Computed values

compound; symmetry; system; theory; remark; formation energy [eV]
HfPtGa6; R-3m; neutral Pt vacancy, 32-atom cell, from the pure elements; r²SCAN+SOC; doubtful: it includes the strain energy of another functional's geometry; 2.2
La5Ga2Sn; I4/mcm; neutral La vacancy (14-fold site), 32-atom cell, from the pure elements; PBEsol; -; 1.5
HgMnF₆; R3̄, No. 148; neutral Hg vacancy (V_Hg), vs. pure elements, 32 atoms/cell; HSE06; doubtful: it includes the strain energy of another functional's geometry; 8.0
Be2Zn4SSe5; P3m1; neutral S-on-Se antisite (site 4 of 5), 48-atom cell, from the pure elements; HSE06; -; -0.4
TiTa₂NbMo₄; R3̄m, No. 166; neutral Ti-on-Ta antisite (Ti_Ta), vs. pure elements, 32 atoms/cell; r2SCAN; -; 0.4
Ta₃Ni₂; I4/mmm, No. 139; neutral Ta vacancy (V_Ta) (14-fold site), 25-site supercell, μ_Ta at the Ta-rich limit; r2SCAN; -; 3.2
Ba₂IrO₆; P6₃mc, No. 186; neutral Ba vacancy (V_Ba) (site 1 of 2), vs. pure elements, 54 atoms/cell; HSE06; doubtful: it includes the strain energy of another functional's geometry; 8.5
Mg4PdAg2Sn; R-3m; neutral Mg vacancy (14-fold site), 32-atom cell, from the pure elements; HSE06; doubtful: it includes the strain energy of another functional's geometry; 1.0
K₂Cd₂STe₂; C2/m, No. 12; neutral O interstitial defect (Oᵢ), vs. pure elements, 28 atoms/cell; SevenNet-0 (machine-learned potential); -; -0.5
LaFeRuGe₂; I4̄m2, No. 119; neutral Ru vacancy (V_Ru), vs. pure elements, 25 atoms/cell; PBEsol; doubtful: the cells may be in different spin or electronic states, so their differences needn't come from the stated change; 0.8
Sr₂NiCuAs₂; P6̄m2, No. 187; neutral Cu-on-As antisite (Cu_As) (next to 3 Cu), vs. pure elements, 24 atoms/cell; HSE06; doubtful: it includes the strain energy of another functional's geometry; 3.1
HfZr₆N₇; C2/m, No. 12; neutral N vacancy (V_N) (site 3 of 4), vs. pure elements, 28 atoms/cell; HSE06; doubtful: it includes the strain energy of another functional's geometry; 3.2
MgRh₃Zn₂O₈; R3̄m, No. 166; neutral O vacancy (V_O) (next to 1 Mg, 2 Rh and 1 Zn), vs. pure elements, 28 atoms/cell; PBEsol; -; 3.6
BaMg₅Ga₂; Immm, No. 71; neutral Mg vacancy (V_Mg) (9-fold site), vs. pure elements, 32 atoms/cell; r2SCAN; doubtful; 1.3
Cu₂MnSiSe₄; I4̄2m, No. 121; neutral Cu vacancy (V_Cu), vs. pure elements, 32 atoms/cell; vdW-DF2; doubtful: it includes the strain energy of another functional's geometry; -0.3
AgCu₁₉; P1̄, No. 2; neutral Cu vacancy (V_Cu) (site 9 of 10), 40-site supercell, μ_Ag at the Ag-rich limit; SOGGA11; doubtful: it includes the strain energy of another functional's geometry; 0.6
Y₅SbBi₄; Immm, No. 71; neutral H interstitial defect (Hᵢ), vs. pure elements, 30 atoms/cell; r2SCAN; -; 1.0
Zn6S5Te; C2; neutral Zn vacancy (site 2 of 3), 36-atom cell, from the pure elements; HSE06; doubtful: it includes the strain energy of another functional's geometry; 4.9
ThFe₄P₁₂; Im3̄, No. 204; neutral P-on-Fe antisite (P_Fe), vs. pure elements, 34 atoms/cell; r2SCAN; -; 5.0
Zr₄InTe₈; R3̄m, No. 166; neutral Te interstitial (Teᵢ), vs. pure elements, 26 atoms/cell; r2SCAN; -; 1.2
ZrNb4CrC6; P2/m; neutral Zr-on-Nb antisite (site 2 of 2), 24-atom cell, from the pure elements; HSE06; "not the ground state; doubtful: it includes the strain energy of another functional's geometry"; -0.2
CdHg₂S₃; I4̄m2, No. 119; neutral Hg vacancy (V_Hg), vs. pure elements, 30 atoms/cell; PBEsol; -; 2.6
SrRuIrGa2; I-4m2; neutral Ru-on-Ir antisite, 25-atom cell, from the pure elements; PET-OMat-S (machine-learned potential); -; 1.0
half-Heusler NbIrGe; -; neutral Nb vacancy (V_Nb), vs. pure elements, 24 atoms/cell; OFR2; doubtful: it includes the strain energy of another functional's geometry; 4.6